{"compound": "Mo substituting for Ni at the (101) twin boundary in MnP-type NiSi", "system": "most stable site, one solute atom per 1.01 nm²", "method": "r²SCAN", "distance from the Mo solute to the nearest Si atom [angstrom]": 2.37, "distance from the Mo solute to the nearest Ni atom [angstrom]": 2.73, "Bader charge on the Mo solute atom [e]": 0.45, "magnetic moment of the Mo solute (Hirshfeld) [μB]": 0.35, "Mo solute Voronoi volume [Å3]": 14.8}